{"compound": "gas-phase ion-pair dissociation e⁻ + MoO2ClBr → MoO2Cl⁺ + Br⁻ + e⁻", "method": "CCSD(T)//ωB97X-D3(BJ)", "remark": "not checked against measurements; some of this molecule's thresholds have a large triples correction", "thermochemical onset at 0 K [eV]": 9.60}
{"compound": "the gas-phase dissociative ionization e⁻ + CF2=CH → CF2 + CH⁺ + 2 e⁻", "system": "parent molecule: 2,2-difluorovinyl radical", "method": "B2GP-PLYP-D3(BJ)//ωB97X-D3(BJ)", "remark": "not checked against measurements", "thermochemical onset at 0 K [eV]": 15.72}
{"compound": "loss of I⁻ from SiFClBrI on gas-phase electron attachment to leave neutral SiFClBr", "method": "ωB97M-V//ωB97X-D3(BJ)", "remark": "not checked against measurements", "thermochemical onset at 0 K [eV]": 0.21}
{"compound": "I-atom loss on electron ionization of gaseous SnBr2I (products: SnBr2⁺ + I + 2 e⁻)", "method": "CCSD(T)//ωB97X-D3(BJ)", "remark": "not checked against measurements", "thermochemical onset at 0 K [eV]": 10.31}
{"compound": "gas-phase DEA pathway of TeH(NCO) with TeH⁻ as the ionic fragment and NCO as the neutral fragment", "method": "PBE0-D3(BJ)//ωB97X-D3(BJ)", "remark": "not checked against measurements", "thermochemical onset at 0 K [eV]": 0.44}
{"compound": "gas-phase dissociative ionization e⁻ + SiMe3(OiPr) → SiMe2(OiPr)⁺ + CH3 + 2 e⁻", "method": "PBE0-D3(BJ)//ωB97X-D3(BJ)", "remark": "not checked against measurements", "thermochemical onset at 0 K [eV]": 9.69}
{"compound": "the gas-phase dissociative electron attachment e⁻ + MoCl4(OtBu) → MoCl4 + OtBu⁻", "method": "ωB97M-V//ωB97X-D3(BJ)", "remark": "not checked against measurements", "thermochemical onset at 0 K [eV]": 0.64}
{"compound": "Te(SH) + H⁺ + 2e⁻ channel in the electron ionization of gas-phase TeH(SH)", "method": "B2GP-PLYP-D3(BJ)//ωB97X-D3(BJ)", "remark": "not checked against measurements", "thermochemical onset at 0 K [eV]": 16.05}
{"compound": "electron-induced dipolar dissociation (DD) of an isolated Bi(SH) molecule into Bi⁺ and [SH]⁻", "method": "r2SCAN-D4//ωB97X-D3(BJ)", "remark": "not checked against measurements; an atom's spin-orbit lowering may be too small", "thermochemical onset at 0 K [eV]": 7.58}
{"compound": "gas-phase ion-pair formation e⁻ + SiH2(py) → SiH2⁻ + pyridine⁺ + e⁻", "system": "py: pyridine", "method": "ωB97M-V//ωB97X-D3(BJ)", "remark": "not checked against measurements", "thermochemical onset at 0 K [eV]": 9.38}
{"compound": "the gas-phase dissociative electron attachment e⁻ + AcOMe → CH3CO + OCH3⁻", "system": "parent molecule: methyl acetate", "method": "PBE0-D3(BJ)//ωB97X-D3(BJ)", "remark": "not checked against measurements", "thermochemical onset at 0 K [eV]": 2.73}
{"compound": "I-atom loss on electron ionization of gaseous SnClI (products: SnCl⁺ + I + 2 e⁻)", "method": "B2GP-PLYP-D3(BJ)//ωB97X-D3(BJ)", "remark": "not checked against measurements", "thermochemical onset at 0 K [eV]": 9.90}
{"compound": "the gas-phase dissociative ionization e⁻ + Ga(SH) → Ga + SH⁺ + 2 e⁻", "method": "r2SCAN-D4//ωB97X-D3(BJ)", "remark": "not checked against measurements", "thermochemical onset at 0 K [eV]": 13.93}
{"compound": "gas-phase negative-ion formation process CuBr + e⁻ → Br + Cu⁻", "method": "r2SCAN-D4//ωB97X-D3(BJ)", "remark": "not checked against measurements; includes a large, rough spin-orbit shift", "thermochemical onset at 0 K [eV]": 2.09}
{"compound": "gas-phase ion-pair dissociation e⁻ + AlFI → AlI⁺ + F⁻ + e⁻", "method": "r2SCAN-D4//ωB97X-D3(BJ)", "remark": "not checked against measurements", "thermochemical onset at 0 K [eV]": 10.19}
{"compound": "gas-phase dissociative electron attachment e⁻ + GaBr3(NCMe) → GaBr2(NCMe) + Br⁻", "system": "NCMe: acetonitrile", "method": "ωB97M-V//ωB97X-D3(BJ)", "remark": "not checked against measurements", "thermochemical onset at 0 K [eV]": 0.45}